According to HSE, interstitial O near the interface of amorphous HfO2 on amorphous InGaZnO4 (0.7 Å into the amorphous InGaZnO4 from interface 1, bonded to 1 In + 1 O at charge +1, bonded to 1 Ga + 1 In + 1 Zn at charge -2) (remark: one site in one model; a metastable level; the glass itself may hold the carrier; includes a wider rearrangement of the stack; the defect moves or rebonds away from this site; not converged with the cell's size; its depth differs with its charge; this method missed its lab check; includes rebonding) has a vertical transition level relative to the a-InGaZnO4 valence band maximum, q = -1 → -2 of 3.67 eV, a reorganization energy in the final charge state, q = -1 → -2 of 1.74 eV, a vertical transition level relative to the a-InGaZnO4 valence band maximum, q = -2 → -1 of 0.49 eV, a reorganization energy in the final charge state, q = -2 → -1 of 1.43 eV and a mass-weighted distortion ΔQ (-1/-2) of 22.9 amu^½ Å. At the HSE level, O_i near the a-SiO2/a-InGaZnO4 interface (4.7 Å from interface 1 inside amorphous InGaZnO4, coordinated by 1 Ga + 1 In + 1 O in the +2 charge state and by 2 Ga + 2 In in the -2 state) (remark: one site in one model; a metastable level; the glass itself may hold the carrier; the defect moves or rebonds away from this site; its depth differs with its charge; this method missed its lab check; includes rebonding) shows a vertical transition level relative to the a-InGaZnO4 valence band maximum, q = +1 → 0 of 2.97 eV, a reorganization energy in the final charge state, q = +1 → 0 of 2.11 eV and a mass-weighted distortion ΔQ (+1/0) of 18.4 amu^½ Å. According to HSE, substitutional aluminum (Al_Ga) near the interface in an amorphous Al2O3-on-InGaZnO4 stack, both layers amorphous (z = 2.2 Å into a-InGaZnO4 (z = 0 at interface 1), bonding neighbors: 5 O) (remark: one site in one model; a metastable level; includes a wider rearrangement of the stack; this method missed its lab check; includes rebonding) has a vertical transition level relative to the a-InGaZnO4 valence band maximum, q = +1 → 0 of 3.13 eV, a reorganization energy in the final charge state, q = +1 → 0 of 2.24 eV and a mass-weighted distortion ΔQ (+1/0) of 11.0 amu^½ Å.